Calculations on an O atom (bonded to 1 In and 2 Ga; to 1 In, 2 Ga and 1 Zn without the defect; 3.49 Å from the defect) at an O vacancy (charge +2; the missing O was bonded to 2 In and 1 Ga; nearest metals In at 2.5 Å, Ga at 3.0 Å, In at 3.0 Å, Zn at 3.1 Å and In at 3.3 Å) in low-density a-InGaZnO4 (ρ = 5.53 g/cm³) with HSE06 on r2SCAN geometries (remark: such values missed their lab check; a learned potential made the glass) yield a ¹⁷O NMR quadrupolar coupling parameter C_Q of 3.87 MHz.